r2SCAN gives a neutral vacancy on the sulfur sublattice in ZnNiCr₄S₈ in F-43m (in the sulfur-rich limit, 16e position at fractional coordinates 0.87, 0.87, 0.87) a formation energy E_f of 2.98 eV. r2SCAN gives a neutral vacancy on the boron sublattice in FeCo₁₀B₃ in Fm-3m (B-rich) a formation energy E_f of 1.50 eV. r2SCAN gives a neutral vacancy on the selenium sublattice in Zn₄TeSe₂S in I-42m (Se-rich) a formation energy E_f of 3.89 eV. r2SCAN+rVV10 predicts that a neutral Al vacancy in In7AlSb8 in F-43m (Al-rich) has a formation energy E_f of 2.41 eV. r2SCAN gives a neutral vacancy on the platinum sublattice in MoPt2-type WPt₂ (Pt-rich) a formation energy E_f of 2.29 eV. r2SCAN gives a neutral vacancy on the zinc sublattice in Zn₄B₆O₁₂Se in I-43m (Zn-rich) a formation energy E_f of 6.24 eV. r2SCAN predicts that a neutral Pd vacancy in PdP2O6 in Pmna (Pd-rich) has a formation energy E_f of 4.20 eV. r2SCAN gives a neutral Ge vacancy in Ni4Ge3Si in P21/m (site 2e at 0.31 0.25 0.96, Ge-rich) a formation energy E_f of 1.48 eV. r2SCAN predicts that a neutral vacancy on the silicon sublattice in CoNi₃Si₈ in Pm-3m (Si-rich) has a formation energy E_f of 1.38 eV. r2SCAN predicts that a neutral Be vacancy in Zn3BeS4 in I-42m (Be-rich) has a formation energy E_f of 5.11 eV. r2SCAN+rVV10 predicts that a neutral vacancy on the bismuth sublattice in Bi₃ScS₆ in R-3 (Bi-rich) has a formation energy E_f of 3.34 eV. r2SCAN+rVV10 gives a neutral vacancy on the barium sublattice in K2NiF4-type Ba₂ZrS₄ (Ba-rich) a formation energy E_f of 6.92 eV. r2SCAN gives a neutral vacancy on the zinc sublattice in orthorhombic zinc tantalate (Zn-rich) a formation energy E_f of 6.69 eV. r2SCAN+rVV10 predicts that a neutral vacancy on the tantalum sublattice in Ta₂Te in P4/nmm (Ta-rich growth conditions, 2c site at fractional coordinates (0.25, 0.25, 0.79)) has a formation energy E_f of 1.34 eV. r2SCAN gives a neutral vacancy on the phosphorus sublattice in Mn₃P in I-4 (P-rich) a formation energy E_f of 2.75 eV. r2SCAN gives a neutral Mg vacancy in MgHgS2 in P3m1 (Mg-rich) a formation energy E_f of 5.52 eV. r2SCAN predicts that a neutral vacancy on the mercury sublattice in Hg₂GeSiP₄ in I-4 (Hg-rich growth conditions, 2c site at fractional coordinates (0, 0.5, 0.25)) has a formation energy E_f of 1.74 eV. r2SCAN gives a neutral V vacancy in Sr5V3O12F in P63/m (V-rich) a formation energy E_f of 13.20 eV. r2SCAN+U gives a neutral vacancy on the oxygen sublattice in Fe₂(HPO₃)₃ (iron(III) phosphite) in P6₃/m (12i site at (0.16, 0.73, 0.58), O-rich conditions) a formation energy E_f of 3.90 eV. r2SCAN predicts that a neutral Sc vacancy in ScFe6Ga6 in Immm (Sc-rich) has a formation energy E_f of 2.39 eV. r2SCAN predicts that a neutral Ga vacancy in ZnInGaO4 in R3m (Ga-rich) has a formation energy E_f of 9.19 eV. r2SCAN gives a neutral vacancy on the gallium sublattice in CuAu-ordered GaAlN₂ (Ga-rich) a formation energy E_f of 7.42 eV. r2SCAN+rVV10 predicts that a neutral vacancy on the cadmium sublattice in CdZn₃Te₄ in P-43m (Cd-rich) has a formation energy E_f of 2.53 eV. r2SCAN gives a neutral Mn vacancy in Ti4Mn2N in Fd-3m (Mn-rich) a formation energy E_f of 1.20 eV.